Calculated properties

* Cu1 Ru1 Zn2 (P4_2/mmc, no. 131): r2SCAN meta-GGA magnetic moment 0.14 Bohr magnetons per atom
* Co2 Ni3 Pd3 (Pm, no. 6): DFT (PBEsol) magnetic moment 0.85 Bohr magnetons per atom
* Fe2 Mg1 O9 Sr3 (P-3m1, no. 164), -1.5% biaxial strain in the (0001) plane: vdW-DF-C09 magnetic moment 0.00 Bohr magnetons per atom
* BaCaMn4Sb4 (Pm): WC magnetic moment 0.94 Bohr magnetons per atom